Calculated properties

tetragonal Ca4MnSe5 (I-4, No. 82) / HSE06 / computed minimum direct band gap 3.50 eV / computed energy gap including spin-orbit interaction 3.38 eV
trigonal Ca10(PO4)6Se (P-3, No. 147) / r2SCAN / modulus of rigidity (G) 45 GPa / Young's modulus 116 GPa
Li2Pt2Sn (P-3m1) / r2SCAN+rVV10, from the Fermi surface / directionally averaged Drude plasma energy 6.44 eV
monoclinic SiC4N4H10 (P2_1, No. 4) / r2SCAN / ρ_calc 1.14 g/cc / energy above the convex hull of competing phases 288 meV/atom / atomization energy per atom 4.18 eV/atom
trigonal Ti2GeO6 (P-31m, No. 162) / r2SCAN / computed Eg 1.76 eV
monoclinic CuMgInTe3 (Cm, No. 8), wavelength: 589 / HSE06 with independent particles, at long wavelengths / HSE06 independent-particle refractive index in the long-wavelength limit 2.68 / static birefringence Δn (HSE06, IPA) 0.062
orthorhombic Sc2SnSb (Cmcm, No. 63) / r2SCAN, from the Fermi surface / directionally averaged Drude plasma energy 2.58 eV
La3Tl (Pm-3m) / r2SCAN / incompressibility 36 GPa
trigonal Hf3OsCu2 (P-3m1, No. 164), (20-21) slab / r2SCAN / work function φ 3.30 eV
tetragonal Fe6CoSi (P4/mmm, No. 123) / r2SCAN+DMFT at 600 K with a fixed double counting, paramagnetic, from the conductivity under 0.5 eV / ħω_p (DMFT, σ(ω) integrated from 0 to 0.5 eV) 4.55 eV
monoclinic CuAlTeSe (Cc, No. 9) / r2SCAN+rVV10 / ρ_calc 5.12 g/cc / energy above the convex hull of competing phases 15 meV/atom / atomization energy per atom 3.81 eV/atom
Al4V2O9 (P-3c1) / HSE06 / birefringence at 193 nm from the HSE06 band structure 0.126 / HSE06 refractive index at 193 nm 2.14